{"formula": "MnNi9Cu2", "sg": "P4/mmm", "xc": "r2SCAN meta-GGA", "mean Bader charge (Mn) [e]": 0.70, "mean Bader charge (Ni) [e]": -0.09, "mean Bader charge (Cu) [e]": 0.04}
{"formula": "La2CuAl3", "sg": "Fmmm", "xc": "r2SCAN meta-GGA", "mean Bader charge (La) [e]": 1.37, "mean Bader charge (Cu) [e]": -1.16, "mean Bader charge (Al) [e]": -0.52}